Computed values

crystal & symmetry & method & result & lab value \\
\hline
Mn2Pd8Sn & C2/m & r²SCAN & mean atoms-in-molecules (AIM) charge on Mn 0.91 e; mean atoms-in-molecules (AIM) charge on Pd -0.33 e; mean atoms-in-molecules (AIM) charge on Sn 0.85 e & - \\
Ca3Ir2Zn3 & Cmcm & r²SCAN & distance between the nearest iridium and zinc atoms 2.46 angstrom; distance between the nearest calcium and zinc atoms 2.93 angstrom; distance between the nearest calcium and iridium atoms 3.03 angstrom & - \\
AlPd4Sn3Y2 & P-4m2 & r²SCAN & V/N 20.8 Å³/atom & - \\
barite-type lead chromate & - & r²SCAN & energy separation between the two highest valence bands 0.00 eV & - \\
Ga4In5Sn2 & C2/m & r²SCAN & electronic DOS at the Fermi energy 0.40 per eV per atom & - \\
PtRh2 & Pnma & r²SCAN & lightness in the CIE L*a*b* color space 92; a* 0.00; b* 3; C* value in CIELAB color space 3 & - \\
CuGe2Zr2 & C2/m & r²SCAN & ΔEf -0.72 eV/atom & - \\
ZrNbSn & I4/mmm & r²SCAN & electronic DOS at the Fermi energy 0.50 per eV per atom & - \\
BaGd2S4 & Pnma & r²SCAN+rVV10 & energy above the ground-state hull 0.0 meV/atom; atomisation energy per atom 5.76 eV/atom; density ρ 5.29 g/cm^3 & density = 5.13 g/cm³ (CaFe2O4 type, pycnometry) \\
Ca2CrO6Sb & P21/m & r²SCAN+U & bulk elastic modulus 173 GPa & - \\
HfN2Ti2 & Immm & r²SCAN & shear modulus μ 141 GPa; elastic modulus (E) 347 GPa; negative ratio of transverse to axial strain 0.23; density ρ 8.16 g/cm^3; bulk modulus −V(∂P/∂V) 211 GPa; universal elastic anisotropy (AU) 0.20 & - \\
BaGePtSr & R3m & r²SCAN+rVV10 & lightness in the CIE L*a*b* color space 73; a* 6; b* 18; C* value in CIELAB color space 19 & - \\
F8InLaNa2 & Pmmm & r²SCAN & distance between the nearest indium and fluorine atoms 2.17 angstrom; distance between the nearest sodium and fluorine atoms 2.33 angstrom; distance between the nearest lanthanum and fluorine atoms 2.38 angstrom & - \\
AgCuLa2 & Pmc21 & r²SCAN & mean atoms-in-molecules (AIM) charge on La 1.18 e; mean atoms-in-molecules (AIM) charge on Cu -1.13 e; mean atoms-in-molecules (AIM) charge on Ag -1.23 e & - \\
In5Mg4 & I4/mmm & r²SCAN & interband part of Im ε(ω) at a photon energy of 0.5 eV 150; interband part of Im ε(ω) at a photon energy of 0.75 eV 107; interband part of Im ε(ω) at a photon energy of 1 eV 81; interband part of Im ε(ω) at a photon energy of 1.25 eV 60; interband part of Im ε(ω) at a photon energy of 1.5 eV 35; interband part of Im ε(ω) at a photon energy of 2 eV 15 & - \\
Y3Ir7Ga2 & R-3m & r²SCAN & Fermi-level DOS including spin-orbit effects 0.61 per eV per atom & - \\
InSe3 & P1 & r²SCAN+rVV10 & ΔEf -0.34 eV/atom & - \\
Ba8CoNb6O24 & P-3m1 & r²SCAN+U & mean atoms-in-molecules (AIM) charge on Ba 1.60 e; mean atoms-in-molecules (AIM) charge on Co 1.44 e; mean atoms-in-molecules (AIM) charge on Nb 2.79 e; mean atoms-in-molecules (AIM) charge on O -1.29 e & - \\
AuInMgPt & P4mm & r²SCAN & interband part of Im ε(ω) at a photon energy of 3 eV 8.7; interband part of Im ε(ω) at a photon energy of 5 eV 5.1 & - \\
AgCoGaLa2 & P21/m & r²SCAN & d(log moment)/d(log volume) 1.03; bulk modulus −V(∂P/∂V) 34.1 GPa & - \\
LaMgSn2 & I-42m & r²SCAN & Fermi-level DOS including spin-orbit effects 0.16 per eV per atom & - \\
Cs2CeI6 & Fm-3m & r²SCAN+rVV10 & mean atoms-in-molecules (AIM) charge on Cs 0.85 e; mean atoms-in-molecules (AIM) charge on Ce 1.84 e; mean atoms-in-molecules (AIM) charge on I -0.59 e & - \\
Ga2InY & P4/mmm & r²SCAN & distance between the nearest indium and gallium atoms 3.07 angstrom; distance between the nearest yttrium and gallium atoms 3.07 angstrom & - \\
La3NiPt & C2/m & r²SCAN & magnetization 0.037 T; spin polarization P at the Fermi energy -3 % & - \\